Computed values

Task: estimate the r2SCAN+rVV10 result for CaSnO₃(0001) (R3̄) on top of BiNbO₄(010) (Pnna).
Answer: work per unit area to separate the interface into two free surfaces 1.59 J m-2, shortest interatomic distance across the interface 2.17 angstrom and interface dipole potential -0.463 eV

Task: estimate the r2SCAN+rVV10 result for WS₂(0001) (P6₃/mmc) on top of MgO₂H₂(0001) (P3̄m1).
Answer: work per unit area to separate the interface into two free surfaces 0.318 J m-2, shortest interatomic distance across the interface 2.77 angstrom and interface dipole potential 0.365 eV

Q: What does r2SCAN+rVV10 give for Rh₂P(111) (Fm3̄m) on top of Fe(111) (Im3̄m)?
A: The work per unit area to separate the interface into two free surfaces is 4.88 J m-2, the shortest interatomic distance across the interface is 2.55 angstrom and the contact potential difference Φ(film) − Φ(substrate) is 0.943 eV.

Q: What does r2SCAN+rVV10 give for Pt(111) (Fm3̄m) on top of TiGe₂(001) (Fddd), fit 3?
A: The work per unit area to separate the interface into two free surfaces is 4.78 J m-2, the shortest interatomic distance across the interface is 2.51 angstrom and the contact potential difference Φ(film) − Φ(substrate) is 1.84 eV.